Calculated properties

## Cl2 Li2 Se2 Sn1 (space group No. 164)
r2SCAN results
average volume per atom: 23.6 Å³/atom

## Ge1 Ru2 Ti1 (space group No. 123)
r2SCAN results
average volume per atom: 14.0 Å³/atom

## Bi2 Tl1 (space group No. 164)
optB86b-vdW results
average volume per atom: 34.4 Å³/atom

## O6 Pd2 Ti1 (space group No. 58)
r2SCAN results
average volume per atom: 10.5 Å³/atom